{"formula": "oxygen vacancy near the interface of germanium (001) with GeO2", "case": "0.9 Å into the amorphous GeO2 from interface 2, at a site bonded to 2 Ge", "xc": "HISS", "remark": "one site in one model; shallow levels aren't counted", "Fermi-level-independent charge state within the band gap of Ge [e]": 0.00}
{"formula": "Ge dangling bond with three Ge back-bonds in the presence of added NH2, near the Al2O3/Ge(001) interface", "case": "0.5 Å into the Ge from interface 2, the lower (001) face of Ge against Al2O3", "xc": "r2SCAN", "remark": "one site in one model; shallow levels aren't counted; a lower structure may be missing; its depth differs with its charge", "Fermi-level-independent charge state within the band gap of Ge [e]": 0.00}
{"formula": "Ge dangling bond with three Ge back-bonds in the presence of added OH, near the HfO2/Ge(001) interface", "case": "0.4 Å into the Ge from interface 1, the upper (001) face of Ge against HfO2", "xc": "HSE06", "remark": "one site in one model; shallow levels aren't counted; a lower structure may be missing; the passivant also bonds to other atoms; includes a wider rearrangement of the stack", "Fermi-level-independent charge state within the band gap of Ge [e]": 0.00}
{"formula": "near-interface Ge dangling bond with three Ge back-bonds at SiO2/Ge(001)", "case": "1.0 Å into the Ge from interface 2", "xc": "TASK", "remark": "one site in one model; shallow levels aren't counted", "Fermi-level-independent charge state within the band gap of Ge [e]": -1}